1. BF<sub>3</sub> on trimethylsilylated α-cristobalite SiO<sub>2</sub>(101) (2.4 OSiMe3 and 2.4 OH per nm²), coverage 0.61 per nm², intact: r2SCAN+rVV10 (remark: distant slab atoms move, so it may depend on the cell's size; one of several forms of this termination) min. d(B–O), adsorbate B to surface O 1.70 Å, shortest H-bond distance r(H···F), surface O-H donor 2.06 Å, largest change in B–F bond distance upon adsorption 0.055 Å
2. BF3 adsorbed on Mo(110), with half a layer of O in threefold hollows (2×1), coverage 0.89 per nm², intact: vdW-DF2 min. d(B–O), adsorbate B to surface O 1.56 Å
3. BF<sub>3</sub> on hydroxylated rutile SnO<sub>2</sub>(110) (4.7 terminal OH, 4.7 bridging OH per nm²), coverage 0.78 per nm², intact: r2SCAN+rVV10 (remark: a bond of the surface opens) min. d(B–O), adsorbate B to surface O 1.49 Å, shortest H-bond distance r(H···F), surface O-H donor 1.63 Å, largest change in B–F bond distance upon adsorption 0.125 Å